First-principles data

## WMoSi2 (No. 99), (110) facet, d_slab = 13.4 Å
DFT-PBEsol results
theoretical band gap: 0.00 eV

## Cs2PbCl2Br2 (No. 139), (100) facet, d_slab = 8.4 Å
HISS+SOC results
remark: doubtful: it includes the strain energy of another functional's geometry
surface energy: 0.12 J/m2

## SiTe2 (No. 15), aluminum at the silicon position, 1 of 12 replaced
r²SCAN+D3(BJ) results
lattice constant a: 11.39 Å
lattice constant b: 6.823 Å
lattice constant c: 6.450 Å
mean distance from the doped site to its 4 nearest neighbours: 2.618 Å
change in volume per atom: -0.914 %

## CuNiO2, slab cut parallel to the (100) plane, film thickness ~7 Å, plane indexed on the ordered lattice, Na replacing the outermost Cu atoms
DFT-r2SCAN results
density of states within about 0.2 eV of the Fermi level: 0.462 states/eV per atom
spin polarisation near the Fermi level: -55.26 %
largest spin moment on one atom: 0.950 μB